First-principles data

At the r²SCAN level, Cs$_4$Rb$_3$AgF$_8$ (C2/m) shows a field gradient Vzz (Ag) of 7.52 ×10²¹ V/m² and a field gradient's asymmetry (Ag) of 0.17.

At the r²SCAN+rVV10 level, RbTlSe (P2$_1$/m) shows a field gradient Vzz (Rb) of 2.56 ×10²¹ V/m², a field gradient's asymmetry (Rb) of 0.87, a quadrupole coupling size (Rb) of 8.26 MHz, a highest NQR line (Rb) of 4.62 MHz, a field gradient Vzz (Tl) of -10.6 ×10²¹ V/m² and a field gradient's asymmetry (Tl) of 0.21.

At the r²SCAN level, SrMnPoO$_6$ (P312) shows a field gradient Vzz (Sr) of -4.68 ×10²¹ V/m², a field gradient's asymmetry (Sr) of 0.00, a quadrupole coupling size (Sr) of 34.5 MHz, a highest NQR line (Sr) of 5.75 MHz, a field gradient Vzz (Mn) of 0.34 ×10²¹ V/m² and a field gradient's asymmetry (Mn) of 0.20.

According to r²SCAN+rVV10, HgAsBr (P2$_1$/m) has a field gradient Vzz (As) of -10.4 ×10²¹ V/m², a field gradient's asymmetry (As) of 0.03, a quadrupole coupling size (As) of 78.6 MHz, a highest NQR line (As) of 39.3 MHz, a field gradient Vzz (Br) of 11.3 ×10²¹ V/m² and a field gradient's asymmetry (Br) of 0.92.

According to r²SCAN, FeCo$_2$Ir (P4/mmm) has a field gradient Vzz (Fe) of -1.21 ×10²¹ V/m², a field gradient's asymmetry (Fe) of 0.00, a field gradient Vzz (Co) of -1.14 ×10²¹ V/m², a field gradient's asymmetry (Co) of 0.87, a quadrupole coupling size (Co) of 11.6 MHz and a highest NQR line (Co) of 2.28 MHz.

At the r²SCAN+U level, Sr$_5$Co$_2$F$_{16}$ (Ccce) shows a field gradient Vzz (Co) of 22.2 ×10²¹ V/m², a field gradient's asymmetry (Co) of 0.21, a quadrupole coupling size (Co) of 226 MHz and a highest NQR line (Co) of 48.1 MHz.

At the r²SCAN+rVV10 level, GaVSe$_3$ (P2$_1$/m) shows a field gradient Vzz (Ga) of 12.2 ×10²¹ V/m², a field gradient's asymmetry (Ga) of 0.35, a quadrupole coupling size (Ga) of 50.3 MHz, a highest NQR line (Ga) of 25.6 MHz, a field gradient Vzz (V) of 3.92 ×10²¹ V/m² and a field gradient's asymmetry (V) of 0.10.

At the r²SCAN+rVV10 level, BiTeBr (P6$_3$mc) shows a field gradient Vzz (Br) of 4.01 ×10²¹ V/m², a field gradient's asymmetry (Br) of 0.00, a quadrupole coupling size (Br) of 29.9 MHz and a highest NQR line (Br) of 15.0 MHz.